First-principles data

Pb4CdTe5, (100) surface slab, ~8 Å thick ({322} of the parent cubic lattice); HISS; valence band maximum below the vacuum level: 5.00 eV